First-principles data

r2SCAN run on CaB2C2 (I4/mcm, #140) finished: phonon free energy Fph(50 K) = 115 meV/atom, phonon free energy Fph(100 K) = 114 meV/atom, phonon free energy Fph(200 K) = 110 meV/atom, phonon free energy Fph(298 K) = 101 meV/atom, phonon free energy Fph(600 K) = 47 meV/atom, phonon free energy Fph(1000 K) = -73 meV/atom
r2SCAN run on MgP2 (P43212, #96) (remark: signs depend on the cell's orientation) finished: purely electronic Pockels coefficient r41 = 0.00 pm/V
r2SCAN+SOC run on Bi2Pt3S2 (I213, #199), holes in the valence band (remark: The undoped crystal's own electrons and holes change the coefficient by 10 μV/K or more up to 10²¹ per cm³ at 300 K, up to 10²¹ at 600 K and up to 10²¹ at 900 K, and the second set's often at heavier doping and lower temperature too. Those values, of which some even have their sign reversed, hang on the overlap, and on giving electrons and holes the same relaxation time. r2SCAN can close a real gap) finished: absolute Seebeck coefficient S(T = 600 K) at doping level N = 1e+18 cm⁻³ = -14 μV K⁻¹, absolute Seebeck coefficient S(T = 600 K) at doping level N = 1e+19 cm⁻³ = -14 μV K⁻¹, absolute Seebeck coefficient S(T = 600 K) at doping level N = 1e+20 cm⁻³ = -14 μV K⁻¹, absolute Seebeck coefficient S(T = 600 K) at doping level N = 1e+21 cm⁻³ = -8 μV K⁻¹
HSE06+SOC run on Pd3S (Cmcm, #63), n-type carriers finished: absolute Seebeck coefficient S(T = 900 K) at doping level N = 1e+18 cm⁻³ = 1 μV K⁻¹, absolute Seebeck coefficient S(T = 900 K) at doping level N = 1e+19 cm⁻³ = 0 μV K⁻¹, absolute Seebeck coefficient S(T = 900 K) at doping level N = 1e+20 cm⁻³ = -1 μV K⁻¹, absolute Seebeck coefficient S(T = 900 K) at doping level N = 1e+21 cm⁻³ = -14 μV K⁻¹
r2SCAN+U run on Mg14FeAlO16 (Pmmm) (remark: has imaginary modes; without LO-TO splitting) finished: maximum zone-center phonon frequency (no LO-TO splitting) = 688 cm⁻¹
r2SCAN+U+rVV10 and r2SCAN+U run on CsMo3Br3Cl4 (P-31c) finished: wavenumber ν̃ of the most intense IR line = 305 cm⁻¹, band strength A of the most intense IR absorption = 239 km/mol, summed IR intensity ΣI_IR = 660 km/mol, frequency of the highest polar LO mode = 363 cm⁻¹
r2SCAN run on ZnK2H4 (Pnma, #62) finished: frequency of the highest phonon mode = 1591 cm⁻¹, highest long-wavelength LO phonon frequency ωLO = 1591 cm⁻¹, phonon band centre = 553 cm⁻¹, Debye temperature from the first moment of the phonon density of states = 1061 K, widest phononic band gap = 683 cm⁻¹, vibrational energy at 0 K = 102.9 meV/atom
r2SCAN+U run on spinel Fe2ZnO4 (Fd-3m, #227) finished: phonon free energy Fph(50 K) = 65 meV/atom, phonon free energy Fph(100 K) = 64 meV/atom, phonon free energy Fph(200 K) = 56 meV/atom, phonon free energy Fph(298 K) = 41 meV/atom, phonon free energy Fph(600 K) = -41 meV/atom, phonon free energy Fph(1000 K) = -207 meV/atom
r2SCAN+U run on BaVS2O8 (R-3, #148) finished: frequency of the highest phonon mode = 1202 cm⁻¹, highest long-wavelength LO phonon frequency ωLO = 1192 cm⁻¹, phonon band centre = 483 cm⁻¹, Debye temperature from the first moment of the phonon density of states = 928 K, widest phononic band gap = 336 cm⁻¹, vibrational energy at 0 K = 89.9 meV/atom
r2SCAN run on Ca3AlN3 (P21/c), at 600 K finished: κL along a in a single 100 nm grain = 2.0 W/m·K, b-axis lattice thermal conductivity of a single 100 nm grain = 1.9 W/m·K, κL along c in a single 100 nm grain = 1.9 W/m·K
r2SCAN run on ZrOS (P213), at 300 K finished: frequency at 50% cumulative lattice thermal conductivity for 100 nm grains = 95 cm⁻¹, frequency at 90% cumulative lattice thermal conductivity for 100 nm grains = 223 cm⁻¹
r2SCAN+U run on FeCoCuF6 (P42nm, #102), calculated at 300 K finished: κL along a in a single 100 nm grain = 2.7 W/m·K, b-axis lattice thermal conductivity of a single 100 nm grain = 2.7 W/m·K, κL along c in a single 100 nm grain = 2.5 W/m·K
r2SCAN+rVV10 and r2SCAN run on AlGaInSb3 (Imm2, #44) (remark: signs depend on the cell's orientation) finished: piezoelectric stress coefficient e15 = -0.14 C/m2, piezoelectric stress coefficient e24 = 0.12 C/m2, piezoelectric stress coefficient e31 = -0.13 C/m2, piezoelectric stress coefficient e32 = 0.14 C/m2, piezoelectric stress coefficient e33 = 0.00 C/m2
r2SCAN+U run on CoYTeO6 (P-31c, #163) finished: heat of formation = -2.08 eV/atom
r2SCAN+rVV10 run on CaNa5Br7 (Cmcm, #63) finished: heat of formation = -1.90 eV/atom
r2SCAN run on monoclinic Al2SrO4 finished: mean linear thermal expansivity at 1000 K = 9.6 ×10⁻⁶ K⁻¹, mean linear thermal expansivity at 1300 K = 9.7 ×10⁻⁶ K⁻¹